Formula & Space group & System & Method & Remark & Result \\
\hline
the gas-phase dissociative ionization e⁻ + Si(SiH3)F → SiF⁺ + SiH3 + 2 e⁻ & - & - & PBE0-D3(BJ)//ωB97X-D3(BJ) & not checked against measurements & thermochemical threshold Eth(0 K) 9.87 eV \\
amorphous InGaZnO4 with 6.9 OH per nm² & - & - & PBEsol ΔSCF on r²SCAN+rVV10 geometries & its lab check passed, but had no case like this; one small patch, and a learned potential made the glass; the surface is metastable, as it has a lower form & interior O 1s BE (depth ≈ 5 Å, vs. E_vac, one-point calibration to experiment) 534.64 eV \\
unsupported (011) nanosheet comprising 8 cationic layers of m-HfO₂ (P21/c) & - & with 3 NH3 taken up on each face per 37 Å² cell & PBEsol on r²SCAN+rVV10 geometries & not checked against measurements & γ_surf (mean of both faces, relative to the crystal and free NH3 at 0 K) 0.2 J/m2; relative energy ΔE taking the bulk m-phase (P21/c) and isolated NH₃ at 0 K as zero 70.9 meV per cation; total-energy change on adsorption per NH₃ added to the pristine slab (negative if stabilizing) -1.078 eV \\
the reaction CH3CHCH2* → CH2CHCH2* + H* on Rh(211) & - & - & harmonic transition-state theory on RPBE//rev-vdW-DF2 & - & log10 of the forward rate constant in s⁻¹ at 200 °C 11.2; log10 of the forward rate constant in s⁻¹ at 300 °C 11.5; log10 of the forward rate constant in s⁻¹ at 400 °C 11.7; 300 °C reverse rate constant per site at unit coverages, log10(k/s⁻¹) 7.4; log10 of the reactive sticking coefficient at 300 °C -0.1 \\
Bi₃Sr₄ & I4̄3d & r2SCAN structure & PBEsol + Boltzmann transport with a constant mean free path & not checked against measurements; without dispersion, so weakly bound layers or chains may lie too far apart & relative resistivity change in a transverse magnetic field (orbital effect, averaged over three axes, B times mean free path of 100 T nm) 0.77 %; relative resistivity change in a transverse magnetic field (orbital effect, averaged over three axes, B times mean free path of 1000 T nm) 13 %; orbital Δρ∥/ρ0 averaged over three axes at Bℓ = 100 T·nm 0.72 %; orbital Δρ∥/ρ0 averaged over three axes at Bℓ = 1000 T·nm 7.7 % \\
face-centred cubic iridium (111) with a thin melt-quenched TiN cap layer & - & layer of 45 atoms per nm², mean of 2 samples, 102 Å² surface cell & PBEsol + spin-orbit coupling + Boltzmann transport & the same calculation in r2SCAN missed its lab check; a learned potential made the layer; so thin a layer can crystallize, which makes the result depend on the cell & drift-momentum loss fraction 1 − p on electron scattering (specular = 0) 0.697; Δρ·d per surface, thick-film limit 4.35 μΩ cm nm \\
[Fe(C₄H₅O₄)(OH)(H₂O)₄]+ in water & - & octahedral, sextet, ligand bound by 1 carboxyl O, protonated at carboxyl O; ligand, in any protonation state: succinate & B3LYP-D4/C-PCM with no outer waters & - & largest harmonic wavenumber 3817 cm⁻¹ \\
an O vacancy in amorphous In-Zn oxide (In:Zn = 2:1) & - & 168-atom sample no. 1, Fermi level at the conduction band minimum, against ½O2 & r²SCAN & a learned potential made the glass; not checked against measurements & E_f + Em (lowest formation energy, long-range migration barrier), q = +2 2.09 eV \\
amorphous oxide of In and Ga in the atomic ratio 3:1 & - & O atom (neighbours In at 2.07 Å (which has 6 O), In at 2.15 Å (6 O), In at 2.26 Å (6 O)), defect-free, quenched sample 2 & HSE06 ΔSCF on r²SCAN geometries & not checked against measurements; a learned potential made the glass & O 1s core-level shift (CLS) from the mean O binding energy in the pristine film -0.75 eV \\
amorphous In-Ga-Zn oxide (In:Ga:Zn = 2:2:1) & - & O atom (bonded to 2 In and 1 Ga at 1.79 to 2.27 Å), defect-free, quenched sample 4 & LAK on r²SCAN geometries & such values missed their lab check; a learned potential made the glass; the sign means little, as η is near 1 & ¹⁷O NMR quadrupolar coupling parameter C_Q -4.17 MHz \\
Hf in place of Zr at the 180° domain wall on (010) in polar orthorhombic (Pca21) Hf0.5Zr0.5O2 & - & with the tetragonal pattern kept and the polar layers in register, cations ordered in planes that alternate along c, charge 0, defect at (0.5, 0, 0.5) of the non-polar parent's cell, one defect per 53 Å² of wall, wall moving with oxygen staying in its cation tetrahedron & r²SCAN+rVV10 & not checked against measurements & Ea for the wall step through the defect, easier direction 0.166 eV; energy barrier for the domain wall to step through the defect in the harder direction 0.197 eV; highest overall energy barrier for domain-wall motion past the defect in the easier direction 0.197 eV; overall migration barrier of the domain wall past the defect in the harder direction 0.197 eV; domain-wall propagation barrier in the absence of the defect, at equal wall area 0.141 eV \\
gas-phase dissociative ionization e⁻ + AlMeBr → AlMe + Br⁺ + 2 e⁻ & - & - & PBE0-D3(BJ)//ωB97X-D3(BJ) & not checked against measurements & thermochemical threshold Eth(0 K) 14.84 eV \\
reaction Al(Me-amd)(CH3)2* → Al(CH3)2* + Me-amd* on Al-terminated RuAl(100) & - & Me-amd: N,N'-dimethylacetamidinate & r²SCAN+rVV10//rev-vdW-DF2 & the same calculation in rev-vdW-DF2 missed its lab check & ETS − EIS, with the adsorbed reactant as initial state 0.75 eV; TS energy vs. gas-phase reactant -1.15 eV \\
gaseous carbonyl sulfide (COS) & - & C atom (bonded to O and S), isolated molecule & r²SCAN ΔSCF on r²SCAN+rVV10 geometries & - & C 1s BE (vs. E_vac, one-point calibration to experiment) 295.40 eV; shift in C 1s core ionisation energy relative to carbon attached to 4 H in CH₄ gas 4.56 eV; C 1s CLS in the initial-state approximation, relative to C bonded to 4 H in an isolated CH₄ molecule 4.91 eV; C 1s BE shift due to final-state effects, referenced to C with 4 bonded H neighbors in CH₄ vapor -0.35 eV \\
tin–iridium neutral-atom pair in isolation & - & lowest electronic state found, classical scattering by the repulsive part of the potential, by centre-of-mass energy & scalar-relativistic CCSD(T) & not checked against measurements & diffusion cross-section Q⁽¹⁾ at E = 100 eV 5.62 Å²; diffusion cross-section Q⁽¹⁾ at E = 300 eV 3.72 Å² \\
Ge2O≡Si• center near the interface of HfO₂/SiO₂ with Si₀.₇₅Ge₀.₂₅(001) coherently strained to Si & - & 0.4 Å into the Si0.75Ge0.25 from interface 4, the lower (001) face of Si0.75Ge0.25 against SiO2, total charge 0, reaction: Si-H + H2O → Si-OH + H2 & r²SCAN & one path at one site in one model; not checked against measurements & Ea (forward) 2.42 eV \\
SiF₂ adsorbed on the (101̄2) facet of TaSi₂ with Si as the terminating layer & - & - & rev-vdW-DF2 & this method missed its lab check on binding energies & adsorption Gibbs free energy ΔG_ads(T, p) at T = 200 °C and p = 10 Pa, harmonic approximation -0.48 eV; adsorption Gibbs free energy ΔG_ads(T, p) at T = 300 °C and p = 10 Pa, harmonic approximation -0.24 eV; adsorption Gibbs free energy ΔG_ads(T, p) at T = 400 °C and p = 10 Pa, harmonic approximation 0.01 eV \\
lone titanium atom on a free-standing one-layer 1H-MoSe₂ membrane with a small pore of two neighbouring missing Se columns & - & where it lands & r²SCAN+rVV10 & - & Ti Bader charge 1.23 e; Hirshfeld moment on Ti 0.00 μB; net spin moment 0 μB; nearest-neighbor Ti–Se distance 2.51 Å; nearest-neighbor Ti–Mo distance 2.54 Å \\
Si(001)-(2×1):Cl & - & reaction SiH2(g) + Cl* → SiH2Cl* (insertion in a surface bond) at a surface Ge atom next to Si, 2.36 nm² cell & ωB97M-V//r²SCAN+rVV10 & not checked against measurements; a higher saddle may lie on the way; a lower path may exist; a structure isn't fully relaxed & ETS relative to separated reactants -0.56 eV \\
ZrHfO₄ & Pc & Cu-on-Hf substitution (CuHf), an ordered alloy, in its lowest form at each charge & DD-r²SCAN & not checked against measurements & ε(1-/2-) − Ev 1.88 eV; pressure derivative of the (-1/-2) level position above the valence-band maximum 18 meV/GPa; shift per unit pressure of the (-1/-2) trap depth measured from the conduction band edge, EC − ET -4 meV/GPa \\
amorphous SiBCN network in which 8% of the atoms are hydrogen (simulation cell Si₂₈B₂₄N₅₄C₈H₁₀) & - & reaction B-N + H2O → B-OH + H-N of one molecule with one B-N bond, at one 1.43 Å bond picked as typical, with the attacked B bonded to 3 N, and the leaving N to 3 B at angles of 111° and 123° to the bond & r²SCAN+rVV10 & the glass is a bond-switching model; this glass's gap and easiest reactions may be those of defects; the attacked bond doesn't fully break & ZPE correction to the TS energy (relative to the gas-phase molecule and the empty glass) -0.01 eV; reaction-energy zero-point correction ΔZPE (free gas and pristine glass as reference) 0.13 eV \\
an isolated pair of neutral Te and Hg atoms & - & lowest electronic state found, relative to the separate atoms & scalar-relativistic r²SCAN & not checked against measurements & interatomic potential energy U(r) at r = 2.6 Å -0.263 eV \\
wurtzite AlN & P63mc & vanadium (V, which isn't a vacancy) on Al's site & HSE & - & distance between V and its nearest neighbor N in the -1 charge state 2.04 Å; displacement of V from the lattice site in charge state -1 0.07 Å \\
β-Si₃N₄(0001) surface with 6.0 NH₂/nm² and 6.0 NH/nm² & - & reaction N-GaMe2* + NH3 → N-GaMe(NH2)* + CH4 (co-reactant's ligand exchange; following N-H* + GaMe3 → N-GaMe2* + CH4; the grafted Ga is bonded to one N and one NH2 of the surface), 1.50 nm² cell & r²SCAN+rVV10 & - & change in activation energy on including ZPE, with the adsorbed state as the initial state -0.18 eV; ZPE contribution to the saddle-point energy relative to the separated reactants -0.10 eV; zero-point energy correction to the adsorption energy before reaction 0.08 eV; ZPE correction to the reaction energy, separated reactants → separated products 0.00 eV \\